## amorphous InGaZnO$_4$ quenched at 270 K/ps, O atom (neighbours Ga at 1.87 Å (which has 4 O), Zn at 2.07 Å (3 O), Zn at 2.09 Å (4 O), Zn at 2.14 Å (5 O); 3.24 Å from the defect) at interstitial H (charge -1; as H on metal; nearest metals Zn at 1.7 Å, In at 1.8 Å, Zn at 2.9 Å, Ga at 3.2 Å and In at 3.4 Å)
r2SCAN results
remark: not checked against measurements; a learned potential made the glass; usually not the lowest form at this charge; includes a lasting rearrangement of the glass; without the cell's charged background, about 0.2 eV higher per unit of positive charge; with the core hole its sign may differ
O 1s binding energy shift in the initial-state approximation, relative to the O mean in the pristine film: 0.23 eV
ΔE$_B$(O 1s, initial state) with respect to the same site in the defect-free cell: 0.79 eV